Simulation summary

We ran HSE06 on a defect pair of a substitutional N impurity at the O site and a substitutional Sr impurity at the Zr site (N_O–Sr_Zr) in monoclinic zirconium dioxide (charge +2, spin 1/2, on the O site with 3 Zr at a mean 2.09 Å, about C1 symmetry, nucleus: Zr with 6 O at 2.07 to 2.20 Å and 1 N at 2.41 Å, 2.41 Å from the atom with the most spin) (remark: the isotropic part is numerically unsure by about 3 MHz; the isotropic part lacks core polarization) and found that its zirconium-91 principal hyperfine coupling (smallest in magnitude) is 6.19 MHz, its intermediate-magnitude principal value of the ⁹¹Zr hyperfine tensor is 6.61 MHz and its ⁹¹Zr hyperfine interaction tensor eigenvalue of greatest magnitude is 8.50 MHz.